Computed values

Q: What does r2SCAN meta-GGA give for an In vacancy near the interface of Al2O3 on As-terminated In0.5Ga0.5As(001) (8.4 Å into the In0.5Ga0.5As from interface 2, the lower As-terminated (001) face of In0.5Ga0.5As against Al2O3, at a site bonded to 4 As) (remark: one site in one model; a metastable level in HSE06; the defect moves or rebonds away from this site; the same calculation in HSE06 missed its lab check)?
A: The transition level above valence band of In0.5Ga0.5As (+3/+2) is 0.05 eV.